We ran LAK on r2SCAN geometries on an O atom (bonded to 2 In and 2 Zn; 3.92 Å from the defect) at an O vacancy with one H 3.5 Å away (charge -1; as H on metal; the missing O was bonded to 1 In and 3 Zn; the metals nearest to the vacant site are Zn at 1.5 Å, Zn at 2.0 Å, Zn at 2.1 Å, In at 2.1 Å and In at 3.5 Å) in non-crystalline In-Zn oxide of metal composition In:Zn = 1:3 (remark: such values missed their lab check; a learned potential made the glass; it may ionize in a larger cell; metals trap two of the electrons, and in HSE06 such forms are almost never as stable as charge +1; the sign means little, as η is near 1) and found that its quadrupole coupling C_Q of ¹⁷O is 2.40 MHz.
We ran TASK on an O-Al2 dangling bond near the amorphous-Al₂O₃/monolayer-WSe₂ heterointerface (z = 1.5 Å into amorphous Al₂O₃, with z = 0 at interface 1) (remark: one site in one model; one charge is only metastable; includes a wider rearrangement of the stack; the same calculation in HSE06 missed its lab check) and found that its transition level above valence band of monolayer WSe2 (0/-1) is -0.89 eV.
We ran HISS on a regular Si atom (as a self-trapping site) near the interface of HfO2/nitrided SiO2 on Si(001) (2.3 Å into the amorphous SiO2 from interface 1, the upper (001) face of Si against SiO2, at a site bonded to 4 O, Fermi level at the VBM of Si) (remark: one site in one model; not checked against measurements) and found that its formation energy from the neutral site as built (charge 0) is 0.00 eV.
When solid Ti(C15H21N3Si)(NMe2)2 (C15H21N3Si has SMILES Cc1c(C)c(C)[c-]([Si](C)(C)[N-]c2ncccn2)c1C) (molecular crystal, space group P21/c, 8 formula units per primitive cell) is calculated with PBE0-D4//rev-vdW-DF2 (remark: the same calculation in rev-vdW-DF2 missed its lab check on differences between like compounds), the static sublimation energy (no vibrations) is 115.5 kJ/mol, the sublimation enthalpy at 298 K (estimated as the static energy minus 2RT) is 110.6 kJ/mol and the D4 dispersion part of the static sublimation energy is 137.6 kJ/mol.
When F on O's site next to La on Zr's site in HfZrO4 (space group Pc) (polar orthorhombic phase, Hf and Zr in alternate (001) planes, charge +1, spin 1/2, on the O site with 2 Hf and 1 Zr at a mean 2.11 Å, about C1 symmetry, nucleus: Hf with 7 O at 2.01 to 2.33 Å, 2.09 Å from the atom with the most spin) is calculated with DFT-HSE06 (remark: a lower, rearranged state exists; the isotropic part lacks core polarization), the isotropic ¹⁷⁷Hf hyperfine coupling a is -24.7 MHz and the axial ¹⁷⁷Hf hyperfine coupling b (A∥ = a + 2b) is -1.03 MHz.
When the post-reactive complex in the gas-phase reaction of IrF₆ with PH₃ to give Ir(PH₂)F₅ and HF (spin quartet) is calculated with r2SCAN-D4//ωB97X-D3(BJ) (remark: not checked against measurements; strong spin-orbit coupling is left out), the enthalpy at 298 K relative to the separated reactants is -80.9 kJ/mol.
We ran r2SCAN ΔSCF on Ca_Hf–F_O in m-hafnium oxide (charge -1, on the O site with 3 Hf at 2.04 to 2.14 Å, atom: Hf with 6 O at 2.03 to 2.22 Å and 1 F at 2.09 Å, 2.1 Å from the defect) (remark: such values missed their lab check, which had only other elements; the frozen core may make Hf's shifts 10 to 20% too large) and found that its core-level Hf 4f binding-energy shift (relative to the perfect crystal) is 0.12 eV, its initial-state part of the Hf 4f shift (relative to the perfect crystal) is 0.08 eV and its final-state (screening) part of the Hf 4f shift (relative to the perfect crystal) is 0.04 eV.
When initially bare rutile SnO2(110), after adsorbing 0.8 HF per nm² (1.29 nm² cell) is calculated with r2SCAN+rVV10 (remark: sensitive to the slab's thickness), the mean Bader charge before the modification (surface O bonded to 1 H of the added atoms) is -1.22 e, the mean Bader charge after the modification (surface O bonded to 1 H of the added atoms) is -1.26 e, the mean length of the intact back bonds to Sn before the modification (surface O bonded to 1 H of the added atoms) is 1.978 Å and the mean length of the intact back bonds to Sn after the modification (surface O bonded to 1 H of the added atoms) is 2.114 Å.
We ran DFT-r2SCAN on interstitial O near the interface of SiO2 on Si3N4 (0.5 Å into the amorphous SiO2 from interface 2, bonded to 2 Si at charge +2, bonded to 2 Si at charge -2) (remark: one site in one model; includes a wider rearrangement of the stack; its depth differs with its charge; the same calculation in HSE06 missed its lab check) and found that its transition level above valence band of amorphous Si3N4 (0/-2) is 0.82 eV.
When the band of the rock of SiH2 bonded to Ge and Si (mixed with the rock of SiH3 bonded to Si; one mode per cell) at the reacting site after the step Si2H6(g) → Si2H5* + H* (at two bonded surface atoms (bare Si and bare Ge)) on otherwise H-covered Si(110) (1.3 nm² cell) is calculated with DFT-PBEsol (remark: not checked against measurements; the product may have lower forms; less sure, as it couples to atoms that were held), the infrared intensity (per cell, field normal to the surface) is 0.4 km/mol.
When O adsorbed at 3.1 per nm² on Ge(100)-(2×1) with one Cl terminating each dimer atom (surface area of 1.28 nm² per cell) is calculated with r2SCAN+rVV10 (remark: a rebuilt layer, which a real surface needn't reach), the number of broken back bonds in the cell is 4.
When the reaction HCl(g) → HCl(surface, split or whole) on surface of amorphous InGaZnO₄, initially clean, with HCl adsorbed at an areal density of 7.7 nm⁻² (surface area of 1.16 nm² per cell) is calculated with HSE06//r2SCAN+rVV10 (remark: not checked against measurements; a rebuilt layer, which a real surface needn't reach; one patch of a glass that a learned potential made), the mean reaction energy (from 6.0 per nm² up to this coverage) is -0.84 eV.
When (Bi, Ta) co-doped rutile TiO₂ with 1 Bi and 1 Ta on Ti sites in 16 formula units (lowest in energy of the arrangements tried, cell shape and volume relaxed, space group P1) is calculated with HSE06 on r2SCAN+rVV10 geometries (remark: not checked against measurements; the rutile cell can't hold a distortion that may lower it), the computed band gap is 2.35 eV.
When the reaction La-O + NH3 → La-NH2 + H-O of one molecule with one La-O bond in amorphous-phase La₂Si₂O₇ (single typical site, bond length 2.64 Å, first shell of target La: 8 O, of leaving O: 1 Si and 3 La, angles to the bond at O: 94°, 98°, 113°) is calculated with PBE0-D3(BJ) on r2SCAN+rVV10 geometries (remark: barely checked against measurements; a learned potential made the glass; other bonds change too; probably about 0.2 eV too low, to judge by coupled cluster on molecules; the search is unsure in glasses with a metal; the attacked bond doesn't fully break; a higher saddle may lie on the way), the transition-state energy (relative to the free gas and the empty glass) is 1.63 eV and the activation barrier (from the molecule's lowest state beside the bond) is 1.54 eV.
We ran DFT-r2SCAN on a Ga atom (neighbours O at 1.82, 1.83 and 1.94 Å; H at 1.60 Å; nearest metal Zn at 2.79 Å; 1.6 Å from the defect) at an O vacancy holding two H (charge 0; as two H on metals; the missing O was bonded to 2 Ga and 2 Zn; nearest metals Ga at 2.2 Å, Ga at 2.4 Å, Zn at 2.5 Å, Zn at 2.6 Å and Ga at 3.6 Å) in amorphous Ga-Zn oxide (Ga:Zn = 2:1) (remark: not checked against measurements; a learned potential made the glass; with the core hole its sign may differ) and found that its initial-state Ga 1s binding-energy shift (relative to its element's mean in the defect-free film) is 0.18 eV and its initial-state Ga 1s binding-energy shift (relative to the same atom without the defect) is 0.06 eV.
When Fe_Ga–P_N in wurtzite gallium nitride (space group P6₃mc) (charge 0, C3v symmetry, local vibrational mode: the 2nd highest of 2, mainly a stretch of Fe-P, in a phonon gap) is calculated with DFT-r2SCAN (remark: its lab check passed, but had no case like this), the harmonic wavenumber is 445 cm-1.
When gaseous WO2(NMe2) (name: (dimethylamido)dioxotungsten) is calculated with binary-encounter-Bethe (BEB) theory on G0W0 levels//ωB97X-D3(BJ) (remark: not checked against measurements), the peak total electron-impact ionization cross section is 16.0 Å² and the electron energy at the peak of the ionization cross section is 81 eV.
We ran CCSD(T)//ωB97X-D3(BJ) on the gas-phase dissociative electron attachment e⁻ + Se(tBu)2 → Se(tBu)⁻ + tBu (remark: not checked against measurements) and found that its thermochemical threshold energy at 0 K is 0.51 eV.
When the point defect Ag_In in c-indium oxide (most stable configuration of each charge state) is calculated with DFT-HSE06 (remark: not checked against measurements), the relaxation volume (charge 0) is 1.0 Å³, the slope of the formation energy with tensile biaxial strain in the (001) plane (charge 0, minimum over orientations) is -38 meV/%, the slope of the formation energy with tensile biaxial strain in the (001) plane (charge 0, maximum over orientations) is 7 meV/%, the slope of the formation energy with tensile strain under uniaxial stress along [110] (charge 0, minimum over orientations) is -61 meV/% and the slope of the formation energy with tensile strain under uniaxial stress along [110] (charge 0, maximum over orientations) is 66 meV/%.
We ran DFT-r2SCAN on brittle cleavage along a (001) sheet of Ru solutes occupying Mo lattice sites in molybdenum disilicide (space group I4/mmm) (C11b structure, Ru sheet of 2.44 nm⁻² or 1 per 4 primitive surface cells, uncharged cell, fracture plane between atomic layers spaced 1.33 Å, Si outermost on each face) (remark: not checked against measurements) and found that its change in the rigid work of separation per Ru atom (from the pure crystal's) is -0.77 eV, its peak traction (in rigid separation) is 34.8 GPa and its relative change in the peak traction (from the pure crystal's) is -1.5 %.
When an O atom (neighbours Ga at 1.83 Å (which has 4 O), Ga at 1.87 Å (5 O), In at 2.06 Å (6 O)) in amorphous 2:3:1 indium-gallium-zinc oxide (undefected host, quenched structure no. 3, broadening width 1 eV, energies corrected to reproduce the experimental peak in ZnO) is calculated with r2SCAN with half a core hole (remark: such values missed their lab check; a learned potential made the glass), the onset of the O K-edge absorption (where the cross-section reaches 0.25 Mb) is 532.71 eV, the centroid of the O K-edge absorption (over 528 to 548 eV) is 539.36 eV, the peak energy of the O K-edge absorption (1st of 4 peaks) is 534.9 eV, the peak energy of the O K-edge absorption (2nd of 4 peaks) is 538.5 eV, the peak energy of the O K-edge absorption (3rd of 4 peaks) is 541.0 eV and the peak energy of the O K-edge absorption (4th of 4 peaks) is 545.4 eV.
We ran DFT-PBEsol on ZrO₂:(Ba,Nb) in the polar Pca2₁ phase, on 6.25% and 12.5% of cation sites respectively (0 GPa, one Zr₂₆Nb₄Ba₂O₆₄ quasirandom supercell, lowest of the unconstrained ferroelectric switching paths found, 32 formula units) (remark: not checked against measurements) and found that its switching barrier is 5.5 meV per formula unit.
When a surface O atom (bonded to Ta, and to Zr of the adsorbate; accepting an H bond from O; 1.2 Å below the adsorbate-free surface's top heavy atom) beside the adsorbed product of the step O-H* + Zr(NMe2)4 → O-Zr(NMe2)3* + HNMe2 on amorphous Ta2O5 with 4.7 OH per nm² (coverage 0.79 per nm²) is calculated with PBEsol ΔSCF on r2SCAN+rVV10 geometries (remark: its lab check passed, but had no case like this; one small patch, and a learned potential made the glass; the surface is metastable, as it has a lower form; the product may have lower forms), the core-level O 1s binding energy (from the vacuum level of the adsorbate-free surface, calibrated to one measured line) is 534.74 eV and the core-level O 1s binding-energy shift (relative to the substrate's own line) is -0.60 eV.
When one Mn adatom at the A step of Re(0001), the step with a square microfacet is calculated with DFT-PBEsol (remark: functionals disagree on its spin), the energy at the step's foot relative to the terrace is -1.076 eV.